Calculated properties

Compound  Space group  System  Method  MLIP hydrogen interstitial migration energy for three-dimensional diffusion [eV]
Mg₃Li  Fm-3m, cubic  ion: H, by: interstitial, directions: 3  a learned potential (on structures that it relaxed and DFT didn't)  0.09
InMg₂Li  Fm-3m, cubic  ion: H, by: interstitial, directions: 3  a learned potential (on structures that it relaxed and DFT didn't)  0.41
GaMg₂Li  Fm-3m, cubic  ion: H, by: interstitial, directions: 3  a learned potential (on structures that it relaxed and DFT didn't)  0.36